Calculated properties

PBEsol gives layered perovskite Nb2Sr2O7 in Cmc21 ((001) biaxial strain, ε = -4.5%) a m_e* of 1.74 m_0.

HSE12s gives yttrium copper sulfide (YCuS2) in C2/m (lattice fixed to that of YCuSe2) (remark: doubtful) a m_e* of 0.91 m_0.

r²SCAN+D3(BJ) gives CH2ClI in Pna21 (-0.5% biaxial strain in the (001) plane) a m_e* of 1.35 m_0.

HSE06 predicts that ZnBa3P2O in P4/mmm has a m_e* of 0.47 m_0.

r²SCAN+D3(BJ) predicts that PbZn5Te6 in P3m1 has a m_e* of 0.68 m_0.

HSE06+D3 gives C2H4N2S2 in P21/c a m_e* of 1.20 m_0.

r²SCAN predicts that 21H-SiC in P3m1 ((0001) biaxial strain, ε = -1%) has a m_e* of 0.49 m_0. When unstrained SiC (phase not stated) is measured, the electron mass is 0.6 m_e (mean value).

r²SCAN gives B4NPAs2 in P-4m2 a m_e* of 0.32 m_0.

PBEsol+D3(BJ) predicts that C2H4Se2 in Pna21 has a m_e* of 2.04 m_0.

PBEsol+D3 gives hexagonal HgO a m_e* of 1.80 m_0.

mBJ predicts that BaSc2Te4O12 in P-1 (remark: doubtful) has a m_e* of 2.22 m_0.

r²SCAN+D3(BJ) predicts that C2H4N2Se2 in P21/c (pressurized to 0.5 GPa) has a m_e* of 1.19 m_0.

HSE06+D3 predicts that CS2 in P42/mnm ((001) biaxial strain, ε = +1.5%) has a m_e* of 1.52 m_0.

WC gives Al3AgP2Se2 in P-4m2 (lattice fixed to that of AgAl3As2Se2) a m_e* of 0.15 m_0.

LDA gives barium magnesium phosphide (BaMg2P2) in I4/mmm a m_e* of 0.28 m_0.

LDA gives BaSbAsO6 in P-31m a m_e* of 0.53 m_0.